Calculated properties

r2SCAN on r2SCAN+rVV10 geometries gives intact adsorbed HfCl4 on β-Si3N4(0001) with 6.0 OH and 6.0 NH per nm² (coverage 0.67 per nm²) (remark: the surface is metastable, as it has a lower form; a bond of the surface opens) a change in the vacuum energy level from the adsorbate-free to the adsorbate-covered surface of 0.42 eV.